Calculated properties

## RbGaO2 in I-42d
PBEsol results
average electron effective mass: 0.35 mₑ

## InS3 in P1
HLE17 results
average electron effective mass: 0.54 mₑ

## MgZn2Sc2O6 in R3m, no. 160
r2SCAN+D3(BJ) results
average electron effective mass: 0.78 mₑ

## PbCdSnS3 in P3m1, no. 156
r²SCAN results
average electron effective mass: 0.27 mₑ

## CaBeAsH in P3m1, no. 156
HLE16 results
average electron effective mass: 0.68 mₑ

## CsRb4Cl5 in Immm
r²SCAN results
average electron effective mass: 0.43 mₑ

## Be3Zn3Se5Te in P3m1, no. 156
r²SCAN results
average electron effective mass: 0.19 mₑ

## KLi5H4At2 in C222, no. 21
r²SCAN results
average electron effective mass: 0.71 mₑ

## MgCd2Zn5Te8 in P3m1, no. 156
r²SCAN results
average electron effective mass: 0.12 mₑ

## Mg3GeSe4 in I-42m, no. 121
r²SCAN results
average electron effective mass: 0.53 mₑ

## YLuPSbO8 in I-4m2, no. 119
TASK results
average electron effective mass: 0.79 mₑ

## CuIrS2 in P21/m, no. 11
LDA+U results
average electron effective mass: 0.33 mₑ

## Pb2Zn2Se3Te in Pm, no. 6
mBJ results
average electron effective mass: 0.31 mₑ

## Cs3LiMoWO8 in P3m1
rSCAN results
average electron effective mass: 2.66 mₑ

## Sr2HfSnO6 in C2/m, no. 12
PBEsol results
average electron effective mass: 0.38 mₑ

## CsKAuBi in Ama2, no. 40
r²SCAN results
average electron effective mass: 0.23 mₑ

## Al3GaS4F4 in P3m1, no. 156
rVV10 results
average electron effective mass: 0.34 mₑ

## Y6MoO12 in R-3, no. 148
PBEsol results
remark: doubtful
average electron effective mass: 3.39 mₑ

## KBa2O6At in R-3, no. 148
LAK results
average electron effective mass: 0.77 mₑ

## Cu4SiGeS4Te2 in Cm, no. 8
r2SCAN+SOC results
average electron effective mass: 0.32 mₑ

## Hf2PbGeO8 in Cmm2
mBJ results
average electron effective mass: 0.49 mₑ

## AlInB2PAs3 in Cm, no. 8
mBJ results
average electron effective mass: 0.30 mₑ

## CaMg3Bi2N6 in P1
PBEsol results
average electron effective mass: 0.17 mₑ

## Si2STeSe2 in Cm, no. 8
r2SCAN+D3(BJ) results
average electron effective mass: 0.69 mₑ